Within r2SCAN+rVV10, the reaction CoCp(CO)2 → Co(C5H5)(CO)* + CO (CoCp(CO)2 = dicarbonyl(cyclopentadienyl)cobalt) on TiN(111) covered by a complete O layer continuing the N sublattice, with H on one third of the O atoms (slab cell with a surface area of 0.93 nm²) (remark: a structure isn't fully relaxed) is found to have a Co-O distance at the transition state (a bond that the reaction forms) of 2.09 Å, a Co-C distance at the transition state (a bond that the reaction breaks) of 2.41 Å and a lower bound on the transition state's imaginary frequency of 106 cm-1.